Crystal & Case & Theory & Remark & Log10 of the zero-point-corrected reverse rate per second (at 125 °C) & Log10 of the zero-point-corrected reverse rate per second (at 400 °C) \\
\hline
germanium dangling bond back-bonded to three germanium atoms near the interface of GeO$_{2}$ with Ge(001) & 0.9 Å into the Ge from interface 1, total charge 0, reaction: Ge• + H2O → Ge-OH + H & RPBE + transition-state theory with a kT/h prefactor & one path at one site in one model; the bonds that change differ from those named; the released atom ends up bonded, not free; may include a change elsewhere in the stack; not checked against measurements & 10.9 & 12.0 \\
regular Si-O bond near the interface of SiO$_{2}$ on the polar faces of GaN & 1.3 Å into the amorphous SiO2 from interface 1, the Ga face, (0001), of GaN against SiO2, total charge 0, reaction: Si-O + NH3 → Si-NH2 + H-O & HSE06 + transition-state theory with a kT/h prefactor & one path at one site in one model; not checked against measurements & -25.7 & -9.7 \\